Calculated properties

When the Mo(110)/wz-Al0.67Sc0.33N(0001)/Mo(110) heterostructure under short-circuit conditions (10 cation planes thick, ordered alloy with zigzag chains of the rarer cation, bcc Mo strained to fit the film, abrupt single-domain model, at the interface that the polarization points away from) is calculated with r²SCAN+rVV10 (remark: not checked against measurements), the surface density of contacts between the film's Sc and the electrode's Mo is 15.7 per nm², the closest Sc(film)···Mo(electrode) contact is 2.74 Å and the mean contact distance between the film's scandium and the electrode's molybdenum atoms is 3.28 Å.